DFT results

* bixbyite Y2O3, defect pair of interstitial H and an Y vacancy (H_{i}–V_{Y}), charge -1, spin 1/2, on the Y site with 6 O at a mean 2.28 Å, about C1 symmetry, nucleus: O with 3 Y at 2.15 to 2.19 Å, 3.25 Å from the atom with the most spin, mean of 2 alike: r2SCAN on HSE06 geometries (remark: this charge is never the stable one; in a test radical the isotropic part was over 25% off the all-electron value) isotropic ¹⁷O hyperfine coupling a -5.49 MHz, axial ¹⁷O hyperfine coupling b (A∥ = a + 2b) -6.02 MHz
* Cl/Ge(001)-(2×1), reaction Si2H6(g) + Cl* → SiH3* + SiH3Cl(g) (exchange with a surface group; the two bonds swap partners) at a surface Sn atom next to Ge, surface cell area 2.56 nm²: transition-state theory on r2SCAN+rVV10 (remark: not checked against measurements) log10 of the rate of crossing the barrier in s⁻¹ (from the gas at 1 Torr, per free site, 300 °C) -13.1, log10 of the rate of crossing the barrier in s⁻¹ (from the gas at 1 Torr, per free site, 400 °C) -10.9, log10 of the rate of crossing the barrier in s⁻¹ (from the gas at 1 Torr, per free site, 500 °C) -9.2, log10 of the rate constant of crossing the barrier in s⁻¹ (from the adsorbed state, 300 °C) -4.1, log10 of the rate constant of crossing the barrier in s⁻¹ (from the adsorbed state, 400 °C) -1.6, log10 of the rate constant of crossing the barrier in s⁻¹ (from the adsorbed state, 500 °C) 0.2
* (2×1)-reconstructed Si(100) surface with one Si–OH and one Si–H per dimer, all Si–OH on the same side of the row, surface O atom (bonded to H and Si, and to Ti of the adsorbate; donating an H bond to O; level with the adsorbate-free surface's top heavy atom) beside intact adsorbed TiBr4, surface concentration Γ = 0.85 nm⁻²: HSE06 ΔSCF on r2SCAN+rVV10 geometries (remark: its lab check passed, but had no case like this; the surface is metastable, as it has a lower form) core-level O 1s binding energy (from the vacuum level of the adsorbate-free surface, calibrated to one measured line) 537.09 eV
* β-Si3N4(0001) with 6.0 NH2 and 6.0 NH per nm², etch step (*N)2(*NH)Si(NH2) + HF(g) + NH3(g) → (*N)(*NH)SiF(NH2) + *NH + NH3(g) (HF breaking the Si-N back bond (to *N), with NH3 as the proton's relay), 1.50 nm² cell: rev-vdW-DF2//r2SCAN+rVV10 (remark: not checked against measurements) reaction energy (from the separated reactants to the separated products) 0.76 eV, reaction energy (from the separated reactants to the separated products, at the best site found) -0.27 eV, reaction energy (from the separated reactants to the adsorbed products, before desorption) 0.47 eV
* bare zinc-blende ZnS(110), surface S atom (bonded to Zn, and to Si of the adsorbate; 1.8 Å above the adsorbate-free surface's top heavy atom) beside reacted SiCl4 (split into Cl3Si (on S and Zn) and Cl (on Zn)), surface concentration Γ = 0.82 nm⁻²: r2SCAN+rVV10 (remark: other products may be lower) bond length S-Zn 2.27 Å, bond length S-Si (to the adsorbate) 2.03 Å
* gas-phase dissociative ionization e⁻ + YH(tBu)2 → Y(tBu)2⁺ (rearranged) + H + 2 e⁻: r2SCAN-D4//ωB97X-D3(BJ) (remark: not checked against measurements) thermochemical threshold energy at 0 K 7.80 eV
* B2H6 adsorbed on fluorinated bixbyite In2O3(111), with 3.4 bridging F per nm², coverage 0.56 per nm², intact: r2SCAN+rVV10 (remark: at best metastable, as a reacted form is lower in r2SCAN+rVV10) deformation energy of the surface 0.03 eV, deformation energy of the adsorbate 0.02 eV, interaction energy of the deformed adsorbate and surface -0.62 eV, nonlocal dispersion term of the adsorption energy -0.23 eV
* TiSi2 in Cmcm, random distribution of interstitial oxygen, defect-to-lattice-site ratio 3.0:100: PBEsol (remark: the interstitials may not be on their most stable site) change in energy per interstitial (if begun instead on the site that a later DFT search found) -0.19 eV